Simulation summary

crystal & system & theory & remark & Bader effective charge of the As being attacked [e] & Bader charge of the leaving selenium [e] & Bader charge of the fluorine from the molecule [e] & Bader charge of the transferred hydrogen [e] \\
\hline
a-As2Se3 & reaction As-Se + HF → As-F + H-Se of one molecule with one As-Se bond, before reaction, molecule adjacent to a single bond of length 2.41 Å selected for low TS energy, target As bound to 3 Se, departing Se bound to 2 As with a bond angle of 89° & r2SCAN+rVV10 & a learned potential made the glass & 0.56 & -0.32 & -0.80 & 0.70 \\